Be6S5O (#157), (0001) biaxial strain, ε = +0.8%
functional: r2SCAN
out-of-plane strain normal to (0001): -0.259 %

Sc5Ga3N8 (R-3m)
functional: r2SCAN
E_f: -1.4 eV atom⁻¹